crystal  symmetry  case  functional  result
B2 NiMn  -  +4.5% uniaxial strain along [111], other dimensions held  HISS  magnetization M 2.50 μB per atom
MgHg3S2Te2  Pm  +1.6% biaxial strain in the (001) plane  r2SCAN meta-GGA  maximum distance from Mg to its first-shell neighbors 2.425 Å; strain along the (001) plane normal -1.820 %
MgZnS2  I-42d  -  mBEEF  calculated smallest valence-to-conduction band gap at the same k-point 3.688 eV
CuScSn  P63mc  -  r2SCAN meta-GGA  N(E) within ~0.2 eV of E$_F$ 0.168 states/eV per atom